* La2CoSe (#63): r2SCAN+rVV10 DOS(E_F) 0.38 per eV per atom